Computed values

initially bare tetragonal SrTiO3(001), SrO-ended, after adsorbing 7.4 HF per nm², removal of one surface atom as TiF4(g), 1.21 nm² cell by HSE06//r²SCAN+rVV10 (remark: not checked against measurements; a rebuilt layer, which a real surface needn't reach; an upper bound) → ΔE_removal at the most favorable site found, with any ligands drawn from the surface 4.85 eV
reaction Al(C2H5)(hfac)* → Al(C2H5)* + hfac* on Al/Cu-terminated θ-CuAl2(101), hfac: hexafluoroacetylacetonate by r²SCAN+rVV10//rev-vdW-DF2 (remark: the same calculation in rev-vdW-DF2 missed its lab check; the surface itself rearranges) → activation energy from the adsorbed reactant 1.39 eV
a Si dangling bond (backed by two O and one Si) with added O near the interface of SiO2 on Si(001) (model 2), 0.9 Å into the amorphous SiO2 from interface 1 by r²SCAN (remark: one site in one model; a lower structure may be missing; the passivant also bonds to other atoms; the same calculation in HSE06 missed its lab check) → Fermi energy relative to the Si VBM at which charge states +1 and 0 are equally stable 0.23 eV, Fermi energy relative to the Si VBM at which charge states 0 and -1 are equally stable 0.71 eV
ZrSi2 (zirconium silicide) in Cmcm, point defect Os_Si, most stable of the symmetry-inequivalent sites, chemical-potential limits from the pure elements or the onset of spontaneous vacancies, other compounds neglected by r²SCAN (remark: not checked against measurements) → solution energy of Os under Zr-rich conditions, relative to bulk Os 0.47 eV, solution energy of Os under Si-rich conditions, relative to bulk Os 1.27 eV
reaction CH3C(CH2)CH2* → tmm* + H* on Al/Ru-terminated RuAl(110), tmm: trimethylenemethane by RPBE//rev-vdW-DF2 (remark: a stray imaginary mode, so a lower structure may lie near) → activation energy from the adsorbed reactant 0.70 eV
Si–C bond cleavage by aqueous OH⁻ in the low-k organosilicate cluster model Si(OH)3-CH3, microsolvated with 1 extra H2O, 1 mol·L⁻¹ etchant, associative (via adduct) by B3LYP-D4/C-PCM (remark: this method missed its lab check; B3LYP-D4 and ωB97M-V disagree, so the saddle may be misplaced; with so few waters the barrier may be far off) → ΔG at 25 °C from the lower to the upper of the two points defining the ωB97M-V barrier 149.2 kJ/mol
thermal ALD of NiSi on Ni/Si-terminated NiSi(010) (axes b < a < c) from Ni(acac)2, then SiH4, doses: 10 Pa for 2 s then 100 Pa for 10 s, with 5 s purges, acac: acetylacetonate by a mean-field microkinetic model on optB88-vdW//rev-vdW-DF2 (worse than guessing on published processes) (remark: this model missed its lab check; the precursor already loosens a ligand as it lands; the model has no sink for the precursor's carbon, so any that stays limits growth; saturation is unsure, as dense layers rebuild the surface; no growth of NiSi, with solid SiO2 favoured; that may be false, as this functional puts deposition too far uphill) → net growth per cycle (GPC) of Ni at 400 °C 0.00 atoms/nm², net growth per cycle (GPC) of Si at 400 °C 0.00 atoms/nm²
amorphous InGaZnO_x (In/Ga/Zn molar ratio 4/1/1), O atom (bonded to 2 In, 1 Ga and 1 Zn; 3.98 Å from the defect) at an O vacancy holding one H (charge -1; as H on metal; the missing O was bonded to 4 In; nearest metals In at 1.8 Å, In at 2.1 Å, In at 2.5 Å, In at 2.5 Å and Ga at 3.4 Å) by LAK on r²SCAN geometries (remark: such values missed their lab check; a learned potential made the glass; it may ionize in a larger cell; metals trap two of the electrons, and in HSE06 such forms are almost never as stable as charge +1) → ¹⁷O C_Q 3.32 MHz
a shorted capacitor of wurtzite AlN (0001) between Al(111) electrodes, 8 cation planes thick, fcc Al strained to fit the film, abrupt single-domain model, polarized from bottom to top, with one N vacancy in the layer of cation plane 6 from the bottom, one per 58 Å², neutral cell, planes counted from the interface that the polarization points away from by r²SCAN+rVV10 (remark: not checked against measurements; an electrode reconstructed) → out-of-plane polar displacement of cations relative to anions in cation layer 7 0.64 Å, out-of-plane polar displacement of cations relative to anions in cation layer 8 0.67 Å
amorphous indium-zinc oxide (5:1 In:Zn), In atom (bonded to 6 O; 3.13 Å from the defect) at interstitial H (charge -1; as a hydroxyl; nearest metals Zn at 2.2 Å, In at 2.4 Å, In at 2.5 Å, In at 2.7 Å and In at 3.1 Å) by r²SCAN (remark: such values missed their lab check, which had only other elements; a learned potential made the glass; the structure isn't a minimum in HSE06; it may ionize in a larger cell; metals trap two of the electrons, and in HSE06 such forms are almost never as stable as charge +1; includes a lasting rearrangement of the glass) → C_Q(¹¹⁵In) -236 MHz, η (EFG) 0.13
an extra Ti atom in fluorosilicate glass (SiOF) with 7% F, charge 0, mean over cells' lowest sites by HSE06 on r²SCAN geometries (remark: not checked against measurements; the glass is a bond-switching model) → solution energy relative to a free Ti atom -2.26 eV
WSi2 (tungsten silicide) in I4/mmm, diffusion of interstitial phosphorus, via kick-out of Si by P, along the fastest direction [001], p(P2) = 1 bar, assuming a dilute solution and no compound formation by PBEsol + harmonic transition-state theory on rescaled r²SCAN geometries and vibrations (remark: not checked against measurements; reaching this path from the most stable site may cost more) → base-10 logarithm of the permeability in atoms per meter per second at 100 °C -67.3, base-10 logarithm of the permeability in atoms per meter per second at 400 °C -29.2, base-10 logarithm of the permeability in atoms per meter per second at 800 °C -11.4
bare AlN(10-10), surface Al atom (bonded to 3 N, and to N of the adsorbate; level with the adsorbate-free surface's top heavy atom) beside intact adsorbed SiH3(NiPr2), coverage 1.08 per nm² by PBEsol ΔSCF on r²SCAN+rVV10 geometries (remark: its lab check passed, but had no case like this; its calibration, in a metal, may not carry over; at best metastable, as a reacted form is lower) → Al 2p3/2 BE (vs. E_vac of the adsorbate-free surface, one-point calibration to experiment) 77.98 eV
amorphous Ga2O3, Ga atom (neighbours O at 1.87, 1.93, 1.97 and 1.99 Å; H at 1.63 Å; nearest metal Ga at 3.02 Å; 1.63 Å from the defect) at interstitial H (charge -1; as H on metal; nearest metals Ga at 1.6 Å, Ga at 1.8 Å, Ga at 2.8 Å, Ga at 2.9 Å and Ga at 3.0 Å) by r²SCAN (remark: not checked against measurements; a learned potential made the glass; usually not the lowest form at this charge; without the cell's charged background, about 0.2 eV higher per unit of positive charge; with the core hole its sign may differ) → initial-state contribution to the Ga 1s binding energy shift from the average over Ga atoms in the defect-free film -0.23 eV, ΔE_B(Ga 1s, initial state) with respect to the same site in the defect-free cell -0.26 eV
interstitial O near the interface of orthorhombic Hf0.5Zr0.5O2(100) on amorphous SiO2, 4.8 Å into the amorphous SiO2 from interface 1, bonded to 2 Si at charge 0, bonded to 2 Si at charge -2 by r²SCAN (remark: one site in one model; the defect moves or rebonds away from this site; its depth differs with its charge; the same calculation in HSE06 missed its lab check) → effective electron correlation energy, U_eff, of the defect in charge state -1 0.06 eV
bcc Ta Σ3 (111)[1-10] symmetric tilt grain boundary containing Cu solute, solute swapped for a Ta atom 2.5 Å from the plane of the boundary, one per 0.76 nm² of boundary area by r²SCAN (remark: this method missed its lab check) → solute segregation energy, referenced to a substitutional site in bulk Ta (negative values favour segregation) -0.80 eV
PbSnSSe monolayer of the SnS structure type whose top side carries Sn and S and whose bottom side carries Pb and Se, with the off-centring along the diagonal, lattice relaxed independently by GGA-PBEsol (remark: not checked against measurements) → total energy minus that of the polar form 6.80 meV per 4-atom cell
amorphous InGaZnO_x (In/Ga/Zn molar ratio 3/2/1), random atom, non-defective by HSE06 ΔSCF on r²SCAN geometries (remark: not checked against measurements; a learned potential made the glass) → average Ga 2p chemical shift from the mean gallium binding energy in the defect-free film (16 sites) 0.05 eV, minimum ΔE_B(Ga 2p) over 16 sites, referenced to the mean for Ga in the defect-free film -0.22 eV, Ga 2p chemical shift with respect to the average Ga 2p binding energy in the defect-free film, highest of 16 sites 0.78 eV, 1-sigma scatter of the gallium 2p core-electron binding energy shift (ΔCEBE) across 16 sites 0.24 eV, average Ga 2p chemical shift for gallium bonded to 4 O (13 sites, relative to the mean gallium binding energy in the defect-free film) 0.07 eV, average Ga 2p chemical shift for gallium bonded to 5 O (3 sites, relative to the mean gallium binding energy in the defect-free film) -0.05 eV
Pt deposition on an Pt(111) substrate by thermal ALD with sequential exposures to Pt(CH2CHCH2)2 and then O2, doses: 10 Pa for 2 s then 100 Pa for 10 s, with 5 s purges by a mean-field microkinetic model on rev-vdW-DF2 (worse than guessing on published processes) (remark: this model missed its lab check; the precursor already loosens a ligand as it lands; the model has no sink for the precursor's carbon, so any that stays limits growth; no sign that the precursor is stable; the precursor may go on decomposing, so the real window may end far lower; the film may be impure; near this end, growth that counts as self-limited may still rise with the dose) → ALD process window, max. temperature (50–400 °C scanned) 325 °C
gaseous Mg(SH), name: (sulfanyl)magnesium by binary-encounter-Bethe (BEB) theory on G0W0 levels//ωB97X-D3(BJ) (remark: not checked against measurements) → electron-impact total ionization cross section (TICS) at 8 eV 0.127 Å², electron-impact total ionization cross section (TICS) at 10 eV 0.833 Å², electron-impact total ionization cross section (TICS) at 12 eV 2.00 Å², electron-impact total ionization cross section (TICS) at 15 eV 3.67 Å², electron-impact total ionization cross section (TICS) at 20 eV 5.69 Å², electron-impact total ionization cross section (TICS) at 30 eV 7.72 Å²
the aqueous oxidation of the Ge-H bond of GeH2(GeH3)-H (a cluster model of germanium) by peracetic acid with HF, 3 further explicit waters, etchant at 1 mol/L, its parts already together, one-step oxidation by PBE0-D3(BJ)/SMD//B3LYP-D4 (remark: this method missed its lab check; B3LYP-D4 and ωB97M-V disagree, so the saddle may be misplaced; ωB97M-V's barriers for Ge and SiGe are far above those from measured etch rates) → Gibbs free energy barrier at 25 °C (largest rise from the reactants or any preceding minimum) 100.4 kJ/mol, log10 k (Eyring, per bond, k in s⁻¹, 25 °C, 1 M preassociated etchant) -4.8
otherwise clean InP(110), reaction C2H5* + H* → C2H6(g) (recombinative desorption) at two top atoms that face each other across a trough (In-C2H5 and P-H), 1.47 nm² cell by ωB97M-V//r²SCAN+rVV10 (remark: r2SCAN+rVV10 missed its lab check on barriers) → forward reaction barrier, E_a,fwd 1.36 eV, reverse reaction barrier relative to the adsorbed product state 2.15 eV
Si0.5Ge0.5(100)-(2×1), with one Cl on each dimer atom, etch step (*Ge)2SiCl2 + Cl(g) → (*Ge)SiCl3 + *Ge• (Cl• breaking the Si-Ge back bond, from the Si side; once the site has reacted with 1 Cl2), bonded neighbors of one Si in the initial state: Cl (2.03 Å), Cl (2.09 Å), Ge (2.37 Å), Ge (2.43 Å), lateral cell area 1.22 nm² by rev-vdW-DF2//r²SCAN+rVV10 (remark: r2SCAN+rVV10 missed its lab check on barriers; a higher saddle may lie on the way; includes the strain of a crowded layer; one random arrangement of the alloy; semilocal DFT tends to lower or remove radicals' barriers; the path was followed in a higher electronic state; the saddle covers only a later part of the step; the saddle may be that of another motion; without the halogen atom's spin-orbit coupling) → apparent activation barrier relative to the separated reactants -0.57 eV
surface SiH3N(CH3)2 splitting into N(CH3)2 and SiH3, all adsorbed, on Co/Si-terminated CoSi(100) precovered with 3.4 CO per nm², in-plane cell area 1.17 nm² by harmonic transition-state theory on r²SCAN+rVV10//rev-vdW-DF2 (remark: the same calculation in rev-vdW-DF2 missed its lab check on clean surfaces' barriers; the energy of spin polarization is rev-vdW-DF2's; only an estimate, as no saddle converged; the slab's lower magnetic state isn't used; may be too fast, as any rise to the separated fragments isn't counted) → decadic logarithm of the reactive sticking coefficient at 300 °C in the absence of blocking by the layer 0.0